DFT results

Crystal & Case & Method & Remark & ¹⁷O NMR quadrupolar coupling parameter C_Q [MHz] \\
\hline
low-density amorphous InGaZnO4 (5.24 g/cm³) & O atom (bonded to 1 In, 1 Ga and 1 Zn; 3.94 Å from the defect) at interstitial H (charge +1; as a hydroxyl; nearest metals Ga at 2.3 Å, Zn at 2.5 Å, In at 2.6 Å, Ga at 2.8 Å and Zn at 3.4 Å) & HSE06 on r2SCAN geometries & such values missed their lab check; a learned potential made the glass; includes a lasting rearrangement of the glass & 5.47 \\